{"formula": "Si", "case": "F_i center, defect charge -1, conc. 1E20 cm-3, temp. 300 K, relaxation-time approx., w/o free-carrier scattering", "xc": "PBEsol (partly with r²SCAN force constants) + T-matrix and Boltzmann transport", "remark": "the same calculation in r2SCAN missed its lab check on dopants that give free carriers", "phonon frequency at 50% cumulative lattice thermal conductivity [THz]": 1.6, "phonon MFP at 50% thermal conductivity accumulation [nm]": 1500}
{"formula": "bixbyite In2O3", "sg": "Ia-3, #206", "case": "Si_In center, In site with S6 symmetry, charge state +1, free-carrier scattering neglected, defect concentration 1 × 10²⁰ cm⁻³, at 300 K, within the RTA", "xc": "PBEsol (partly with r²SCAN force constants) + T-matrix and Boltzmann transport", "remark": "the same calculation in r2SCAN missed its lab check on dopants that give free carriers; the defect's scattering is probably a little low", "phonon frequency at 50% cumulative lattice thermal conductivity [THz]": 1.4, "phonon MFP at 50% thermal conductivity accumulation [nm]": 130}
{"formula": "4H-SiC", "sg": "P63mc", "case": "V on C's site, 4H polytype, quasi-cubic (k) C site, charge +3, V relaxed off the site, like an interstitial beside a vacancy, no free-carrier scattering, 1e20 defects/cm³, 300 K, relaxation-time approximation", "xc": "HSE06 (partly with r²SCAN force constants) + T-matrix and Boltzmann transport", "remark": "the same calculation in r2SCAN missed its lab check on dopants that give free carriers; the defect's scattering is probably a little low; from a small supercell, whose images affect the defect strongly", "phonon frequency at 50% cumulative lattice thermal conductivity [THz]": 2.1, "phonon MFP at 50% thermal conductivity accumulation [nm]": 2300}
{"formula": "rhombohedral ZnInGaO4", "sg": "R3m, #160", "case": "Sn_Zn center, modeled as ordered, q = +2 defects at 1E20/cm³, 300 K, single-mode relaxation-time approximation, no phonon scattering by electrons or holes", "xc": "r²SCAN + T-matrix and Boltzmann transport", "remark": "this method missed its lab check on dopants that give free carriers; the defect's scattering is probably a little low; the real, disordered material conducts heat much less well", "phonon frequency at 50% cumulative lattice thermal conductivity [THz]": 1.5, "phonon MFP at 50% thermal conductivity accumulation [nm]": 240}
{"formula": "InP", "case": "Mg_In center, defect charge -1, conc. 1E20 cm-3, temp. 300 K, relaxation-time approx., w/o free-carrier scattering", "xc": "HSE06 (partly with r²SCAN force constants) + T-matrix and Boltzmann transport", "remark": "the same calculation in r2SCAN missed its lab check on dopants that give free carriers; the defect's scattering is probably a little low; the change in the bonds probably reaches beyond the atoms calculated", "phonon frequency at 50% cumulative lattice thermal conductivity [THz]": 1.3, "phonon MFP at 50% thermal conductivity accumulation [nm]": 570}
{"formula": "beta-Ga2O3", "sg": "C2/m", "case": "P on O's site, threefold (two tetrahedral Ga neighbors) O site, charge +1, P relaxed off the site, no free-carrier scattering, 1e20 defects/cm³, 300 K, relaxation-time approximation", "xc": "PBEsol (partly with r²SCAN force constants) + T-matrix and Boltzmann transport", "remark": "the same calculation in r2SCAN missed its lab check on dopants that give free carriers; the defect's scattering is probably a little low", "phonon frequency at 50% cumulative lattice thermal conductivity [THz]": 1.9, "phonon MFP at 50% thermal conductivity accumulation [nm]": 78}
{"formula": "C", "sg": "Fd-3m", "case": "La on C's site, charge -1, no free-carrier scattering, 1e20 defects/cm³, 300 K, relaxation-time approximation", "xc": "PBEsol (partly with r²SCAN force constants) + T-matrix and Boltzmann transport", "remark": "the same calculation in r2SCAN missed its lab check on dopants that give free carriers; from a small supercell, whose images affect the defect strongly", "phonon frequency at 50% cumulative lattice thermal conductivity [THz]": 12, "phonon MFP at 50% thermal conductivity accumulation [nm]": 130}